Simulation summary

r2SCAN+SOC predicts that orthorhombic Au₂Ag₃Cu₂ [Cmmm, no. 65] has a density of states within about 0.2 eV of the Fermi level of 0.274 states/eV per atom.